Computed values

compound, space group, method, K0 [GPa]
CdZnAsI, Pna21, r2SCAN+rVV10, 36
ZrNa2O3, "C2/m, no. 12", DFT (r2SCAN), 92
OsTi2, "I4/mmm, no. 139", DFT (r2SCAN), 188
Lu6Y6Ni2CuGa3Ge6, P21/m, DFT (PBEsol), 84
LuLaTeO6, "P212121, no. 19", DFT (r2SCAN), 136
BeGaSiN3, Cc, DFT (r2SCAN), 218
CsAsF6, "R-3m, no. 166", DFT (r2SCAN), 13
ZrB, "R-3m, no. 166", r2SCAN+rVV10, 160